First-principles data

Ir3Au/HfO2 by r2SCAN with HSE06 band edges (remark: a learned potential made the glass; doubtful) → hole barrier 3.18 eV
TaN(10-10) (P-6m2)/Cs2SnCl6(100) (Fm-3m) stack by r2SCAN+rVV10 with HSE06 band edges (remark: this method failed a lab check: a barrier's change between two metals on one substrate) → electron barrier 2.64 eV, hole barrier 1.28 eV
Ta2AlC(0001) (P63/mmc)/Ag2SeO4(001) (Fddd) interface by r2SCAN+rVV10 (remark: this method failed a lab check: work of separation) → work of separation 5.53 J/m²
InRbO2 in R-3m by DFT-r2SCAN → density 6.22 g/cm³, energy above competing phases -53 meV/atom, cohesive energy 3.94 eV/atom
Pm-3m FeRh(100) on Pnma AlO2H(100) by r2SCAN+rVV10 with HSE06 band edges (remark: this method failed a lab check: a barrier's change between two metals on one substrate) → electron barrier 3.10 eV, hole barrier 4.76 eV
WS2 on MoTeSe by r2SCAN+rVV10 with HSE06 band edges (remark: this method failed a lab check: barrier for holes) → hole barrier from the lower sheet into the upper 0.0837 eV
YCu5(0001) (P6/mmm)/BeS(110) (F-43m) interface by r2SCAN+rVV10 → shortest distance across 2.19 Å, interface dipole -0.385 eV
Ti2ZrSb in Cmcm by DFT-r2SCAN → net moment 0.0 μB/atom
CuInS2(103) (I-42d)/CuGaS2(103) (I-42d) interface by r2SCAN+rVV10 → work of separation 1.81 J/m², shortest distance across 2.28 Å, interface dipole 0.179 eV
Zn(0001) (P63/mmc)/NiAl(111) (Pm-3m) interface by r2SCAN+rVV10 → work of separation 2.81 J/m², shortest distance across 2.40 Å, contact potential -0.107 eV
SrN2O6(110) (Pa-3)/NaMgF3(001) (Pnma) interface, fit 3 by r2SCAN+rVV10 → work of separation 0.668 J/m², shortest distance across 2.05 Å, interface dipole 0.214 eV
Sc2Ge in Pnma by DFT-r2SCAN → calculated band gap 0.0 eV
Co(111) (Fm-3m)/Cu(111) (Fm-3m) interface, fit 4 by r2SCAN+rVV10 → work of separation 3.67 J/m², shortest distance across 2.32 Å, contact potential 0.157 eV
SnV on amorphous ZrO2 by DFT-r2SCAN (remark: a learned potential made the glass; this method failed a lab check: effective work function on HfO₂) → effective work function 4.20 eV
Si0.71875Ge0.15625Sn0.125/Si0.78125Ge0.15625Sn0.0625, (001) orientation, at the in-plane lattice constant of Si0.875Sn0.125 by HSE06+SOC → electron barrier from the first layer into the second -0.129 eV, hole barrier from the first layer into the second 0.154 eV, calculated first layer's gap 0.826 eV, calculated second layer's gap 0.851 eV
ZrSeS/HfNCl heterobilayer by r2SCAN+rVV10 with HSE06 band edges → electron barrier from the lower sheet into the upper -0.806 eV